DFT results

Within PBE, the (001) surface of diamond cubic Si [Fd-3m] (8.2 Å film, hydrogen-capped) is found to have an ionization potential of 5.16 eV.
SiGe5N8 [Pm] was studied in PBE, where its lattice constant a equals 8.021 angstrom, its lattice constant b equals 3.075 angstrom and its unit cell dimension c equals 8.036 angstrom.